First-principles data

## (10-11) lonsdaleite Si surface, 10.3 Å film, hydrogen-capped
hybrid DFT (HSE06) results
slab thickness between the outermost non-H nuclei: 9.393 Å
d_min (non-H atoms only): 2.317 Å

## MoRuCoSi3 [R3m], W substituting for Mo (4-fold site), 1 in 6
DFT (PBEsol) results
ΔE_sub: 0.29 eV

## (010) monoclinic Pd4Cu3In2 surface [C2/m], 8.1 Å film
optB88-vdW results
DOS within ~0.2 eV of EF: 0.397 states/eV per atom

## trigonal HfMo2O8 [P-3m1]
r2SCAN+rVV10 results
computed band gap: 3.71 eV

## A15 Mo3Al
DFT (PBEsol) results
DOS within ~0.4 eV of EF: 0.435 states/eV per atom

## rhombohedral BaSrTlInI6 [R3]
DFT (r2SCAN) results
ρ_calc: 4.332 g cm⁻³
mean nearest-neighbor separation: 3.355 Å
a-axis lattice constant: 8.740 Å
c: 22.69 Å
average distance between Tl and its 6 nearest neighbours: 3.537 Å
average distance between In and its 6 nearest neighbours: 3.503 Å

## orthorhombic BaSrMgAs2 [Cmc21]
r2SCAN+SOC results
remark: doubtful: it includes the strain energy of another functional's geometry
enthalpy of formation: -1.30 eV/atom

## (0001) trigonal Pt2Ag surface [P-3m1], 14.0 Å film
optB88-vdW results
remark: doubtful
E_vac − EF: 6.14 eV